Calculated properties

r²SCAN+rVV10 with HSE06 band edges gives a Be dopant on a Zn site in ordered Mg0.5Zn0.5Se (No. 115) (ordered alloy, under the most favorable growth conditions for the defect, Δμ_Be = -1.81 eV and Δμ_Zn = -1.59 eV relative to the elemental phases) (remark: not checked against measurements) a charge-state +2 formation energy (E_F at the VB maximum) of 0.71 eV, a charge-state 0 formation energy (E_F at the VB maximum) of 0.26 eV and a midgap formation energy of 0.26 eV.
r²SCAN+rVV10 with HSE06 band edges + a hydrogenic model with r²SCAN's band mass gives a Sb dopant on a Se site in rock salt PbSe (under the most favourable growth conditions for the dopant, Δμ_Sb = 0 eV and Δμ_Se = -1.26 eV relative to the elemental phases) (remark: not checked against measurements) a charge-state 0 formation energy (E_F at the VB maximum) of 0.81 eV.
r²SCAN with HSE06 band edges predicts that Fe at an interstitial site in wurtzite BeO (No. 186) (optimal growth conditions for doping, Fe at 0 eV on a chemical-potential scale where the pure element is 0) (remark: a lower state may be missing; not converged with the cell's size; not checked against measurements) has a charge-state -2 formation energy (E_F at the VB maximum) of 26.33 eV.
r²SCAN with HSE06 band edges predicts that interstitial Ag in cubic Sc2O3 (Ia-3) (in the growth that favours it most, with chemical potentials relative to the elements of 0 eV for Ag) (remark: a lower state may be missing; the guest may have taken a host atom's site; not checked against measurements) has a charge-state -1 formation energy (E_F at the VB maximum) of 10.73 eV.
r²SCAN with HSE06 band edges predicts that an Er dopant on a Si site in Si2CN4 (No. 41) (at chemical potentials of -5.01 eV (Er) and -2.98 eV (Si) with respect to the elemental reference phases) (remark: the host itself is unstable; the chemical potentials are unsure; not converged with the cell's size; an unsure finite-size correction; the guest's 4f shell is frozen; not checked against measurements) has a charge-state +3 formation energy (E_F at the VB maximum) of 2.23 eV.
hybrid DFT (HSE06) predicts that a Br dopant on an O site in YAG (Y3Al5O12) (No. 230) (using elemental reference phases for the atomic chemical potentials) (remark: an unsure finite-size correction; a lower state may be missing; not checked against measurements) has a charge-state +5 formation energy (E_F at the VB maximum) of 0.22 eV.
r²SCAN with HSE06 band edges gives Cd on Nb's site in ferroelectric LiNbO3 (R3c) (in the growth that favours it most, with chemical potentials relative to the elements of -1.44 eV for Cd and -7.72 eV for Nb) (remark: not checked against measurements) a charge-state +3 formation energy (E_F at the VB maximum) of 1.62 eV, a charge-state +2 formation energy (E_F at the VB maximum) of 2.59 eV, a charge-state +1 formation energy (E_F at the VB maximum) of 3.75 eV, a charge-state 0 formation energy (E_F at the VB maximum) of 5.58 eV, a charge-state -1 formation energy (E_F at the VB maximum) of 6.82 eV and a charge-state -3 formation energy (E_F at the VB maximum) of 9.91 eV.
r²SCAN with HSE06 band edges gives P on Mg's site in MgZn7Se8 (F-43m) (an ordered alloy, in the growth that favours it most, with chemical potentials relative to the elements of 0 eV for P and -2.59 eV for Mg) (remark: not checked against measurements) a charge-state +2 formation energy (E_F at the VB maximum) of 0.34 eV, a charge-state +1 formation energy (E_F at the VB maximum) of 0.86 eV, a charge-state 0 formation energy (E_F at the VB maximum) of 2.52 eV, a charge-state -1 formation energy (E_F at the VB maximum) of 4.71 eV and a midgap formation energy of 2.11 eV.
r²SCAN with HSE06 band edges predicts that Br on O's site in HfSiO4 (I41/amd) (in the growth that favours it most, with chemical potentials relative to the elements of -1.35 eV for Br and -4.53 eV for O) (remark: not converged with the cell's size; not checked against measurements) has a charge-state +1 formation energy (E_F at the VB maximum) of 0.33 eV, a charge-state -1 formation energy (E_F at the VB maximum) of 10.14 eV and a midgap formation energy of 3.96 eV.
r²SCAN with HSE06 band edges gives a Ce dopant on an Al site in ordered Ga0.25Al0.75P (No. 215) (ordered alloy, under the most favorable growth conditions for the defect, Δμ_Ce = -2.51 eV and Δμ_Al = -0.44 eV relative to the elemental phases) (remark: not converged with the cell's size; not checked against measurements) a charge-state +2 formation energy (E_F at the VB maximum) of 2.52 eV.
r²SCAN with HSE06 band edges predicts that Sc on Ba's site in tetragonal BaTiO3 (P4mm) (in the growth that favours it most, with chemical potentials relative to the elements of -2.96 eV for Sc and -2.29 eV for Ba) (remark: the perfect host is probably unstable at 0 K; not checked against measurements) has a charge-state +1 formation energy (E_F at the VB maximum) of -1.95 eV and a midgap formation energy of -0.30 eV.
hybrid DFT (HSE06) predicts that Al at an interstitial site in α-GeTe (using elemental reference phases for the atomic chemical potentials) (remark: a lower state may be missing; not checked against measurements) has a charge-state +3 formation energy (E_F at the VB maximum) of 0.83 eV and a charge-state +1 formation energy (E_F at the VB maximum) of 1.11 eV.
r²SCAN with HSE06 band edges predicts that a K dopant on a Si site in zircon-type ZrSiO4 (under the most favourable growth conditions for the dopant, Δμ_K = -2.85 eV and Δμ_Si = -7.11 eV relative to the elemental phases) (remark: not converged with the cell's size; not checked against measurements) has a charge-state +3 formation energy (E_F at the VB maximum) of 4.82 eV, a charge-state +2 formation energy (E_F at the VB maximum) of 4.22 eV, a charge-state +1 formation energy (E_F at the VB maximum) of 5.84 eV, a charge-state 0 formation energy (E_F at the VB maximum) of 8.06 eV, a charge-state -1 formation energy (E_F at the VB maximum) of 10.53 eV and a charge-state -3 formation energy (E_F at the VB maximum) of 16.40 eV.
r²SCAN with HSE06 band edges predicts that a Li dopant on a Ce site in ceria (CeO2) (under the most favourable growth conditions for the dopant, Δμ_Li = -2.42 eV and Δμ_Ce = -8.97 eV relative to the elemental phases) (remark: not checked against measurements) has a charge-state +1 formation energy (E_F at the VB maximum) of 3.45 eV, a charge-state 0 formation energy (E_F at the VB maximum) of 4.30 eV, a charge-state -1 formation energy (E_F at the VB maximum) of 5.84 eV, a charge-state -2 formation energy (E_F at the VB maximum) of 7.86 eV, a charge-state -3 formation energy (E_F at the VB maximum) of 8.86 eV and a midgap formation energy of 3.42 eV.
r²SCAN+rVV10 with HSE06 band edges + a hydrogenic model with r²SCAN's band mass predicts that a Be dopant on a Ga site in ordered Ga0.5Al0.5Sb (No. 115) (ordered alloy, under the most favorable growth conditions for the defect, Δμ_Be = 0 eV and Δμ_Ga = -0.41 eV relative to the elemental phases) (remark: not checked against measurements) has a charge-state 0 formation energy (E_F at the VB maximum) of 0.66 eV.
r²SCAN with HSE06 band edges gives a Sr dopant on a Hf site in ordered Hf0.5Zr0.5O2 (No. 65) (under the most favourable growth conditions for the dopant, Δμ_Sr = -5.72 eV and Δμ_Hf = -9.21 eV relative to the elemental phases) (remark: the host itself is unstable; the chemical potentials are unsure; not checked against measurements) a charge-state -2 formation energy (E_F at the VB maximum) of 6.21 eV and a midgap formation energy of 0.91 eV.